DFT results

WAu (No. 221) / DFT-r2SCAN / density of electronic states g(E) within roughly 0.2 eV on either side of the Fermi level 1.188 states/eV per atom / average band velocity magnitude at EF 3.750 10⁵ m/s